Calculated properties

| formula | symmetry | system | theory | result |
|---|---|---|---|---|
| cubic KCaWNbO6 | #216 | - | PBEsol | density of states within about 0.2 eV of the Fermi level 0.233 states/eV per atom |
| monoclinic NbWV2O8 | #10 | uniaxial strain ∥ [100]: +0.75% | PBE | calculated band gap 0.00 eV |
| orthorhombic Cr3GeC | #63 | - | PBE | net magnetic moment 0.00 μB/atom |
| orthorhombic MnFePd3Ni3 | #38 | - | PBEsol | volume 12.5 Å³/atom |